Computed values

Q: What does DFT-r2SCAN give for a bromine dopant on a sulfur site in diindium trisulfide [R-3c] (1-in-18 replacement)?
A: The lattice constant a is 6.657 angstrom, the lattice constant c is 18.00 angstrom, the mean distance between the dopant and its 4 nearest neighbours is 2.963 angstrom and the volumetric strain based on volume per atom is 3.090 %.

Task: estimate the DFT-r2SCAN result for AgO6Pt3 [Cmmm].
Answer: lattice constant a 7.254 angstrom, lattice parameter b 10.35 angstrom, lattice constant c 3.134 angstrom, calculated density 11.13 g/cm^3, average nearest-neighbor distance 2.036 angstrom and average distance from Pt to its 4 nearest neighbors 2.015 angstrom

Q: What does DFT-PBEsol give for In substituting for Sn in Pb5Sn2Se7 [P-1] (1 in 4)?
A: The lattice constant a is 6.045 angstrom, the lattice parameter b is 7.418 angstrom, the lattice constant c is 9.579 angstrom, the mean distance between the dopant and its 6 nearest neighbours is 2.973 angstrom and the volumetric strain based on volume per atom is -0.109 %.

Q: What does r2SCAN+D3(BJ) give for S5Se3TaW3 [Pm]?
A: The lattice constant a is 5.640 angstrom, the lattice parameter b is 3.258 angstrom and the lattice constant c is 12.60 angstrom.

Task: estimate the DFT-r2SCAN result for a mercury dopant on a gallium site in GaIn3P4 [Pm] (1-in-4 replacement).
Answer: lattice constant a 6.768 angstrom, lattice parameter b 4.104 angstrom, lattice constant c 7.083 angstrom, mean distance between the dopant and its 4 nearest neighbours 2.561 angstrom and volumetric strain based on volume per atom 1.162 %

Q: What does DFT-r2SCAN give for a lithium dopant on a zinc site in HfYZn2 [P4/mmm] (1-in-16 replacement)?
A: The lattice constant a is 3.399 angstrom, the lattice constant c is 6.907 angstrom, the mean distance between the dopant and its 13 nearest neighbours is 3.097 angstrom and the volumetric strain based on volume per atom is 0.351 %.

Task: estimate the DFT-r2SCAN result for As substituting for Ti in Ti2Ag [I4/mmm] (1 in 18).
Answer: lattice constant a 2.876 angstrom, lattice constant c 12.33 angstrom, mean distance between the dopant and its 12 nearest neighbours 2.895 angstrom and volumetric strain based on volume per atom -0.492 %

Task: estimate the DFT-r2SCAN result for an antimony dopant on a tin site in tetragonal O3SnTi (1-in-8 replacement).
Answer: lattice constant a 3.817 angstrom, lattice constant c 4.526 angstrom, mean distance between the dopant and its 4 nearest neighbours 2.147 angstrom and volumetric strain based on volume per atom -0.549 %

Task: estimate the DFT-HSE06 result for an oxygen dopant on a fluorine site (site 1 of 3) in CuF5Zn [C2/c] (1-in-20 replacement) (remark: not the ground state).
Answer: lattice constant a 8.363 angstrom, lattice parameter b 6.140 angstrom, lattice constant c 7.294 angstrom, mean distance between the dopant and its 3 nearest neighbours 2.057 angstrom and volumetric strain based on volume per atom 0.391 %

Task: estimate the DFT-PBEsol result for a (100) slab of Pt5Rh (roughly 10 angstroms thick).
Answer: lattice constant a 3.894 angstrom, lattice parameter b 11.70 angstrom, average nearest-neighbor distance 2.706 angstrom and thickness d from the bottommost to the topmost atom 7.672 angstrom

Task: estimate the DFT-r2SCAN result for a lithium dopant on a palladium site in Ag2PdY3 [P-3m1] (1-in-6 replacement).
Answer: lattice constant a 5.078 angstrom, lattice constant c 6.227 angstrom, mean distance between the dopant and its 8 nearest neighbours 3.187 angstrom and volumetric strain based on volume per atom 0.903 %

Q: What does DFT-r2SCAN give for a copper dopant on a cobalt site in AlCoSi [F-43m] (1-in-8 replacement)?
A: The lattice constant a is 5.472 angstrom, the mean distance between the dopant and its 8 nearest neighbours is 2.439 angstrom and the volumetric strain based on volume per atom is 1.000 %.

Q: What does DFT-r2SCAN give for a tungsten dopant on a manganese site in G-phase Al12Mn (1-in-4 replacement)?
A: The lattice constant a is 7.448 angstrom, the mean distance between the dopant and its 12 nearest neighbours is 2.703 angstrom and the volumetric strain based on volume per atom is 1.336 %.

Task: estimate the DFT-r2SCAN result for AuBa2Pd3Sn4 [P-4m2].
Answer: lattice constant a 4.782 angstrom and lattice constant c 10.88 angstrom

Q: What does rVV10 give for AlF5In2 [C2/c]?
A: The lattice constant a is 11.98 angstrom, the lattice parameter b is 5.850 angstrom and the lattice constant c is 7.316 angstrom.

Task: estimate the DFT-r2SCAN result for a sulfur dopant on a phosphorus site (site 3 of 8) in Ga7InP8 [R3m] (1-in-24 replacement).
Answer: lattice constant a 3.905 angstrom, lattice constant c 76.28 angstrom, mean distance between the dopant and its 4 nearest neighbours 2.458 angstrom and volumetric strain based on volume per atom 0.355 %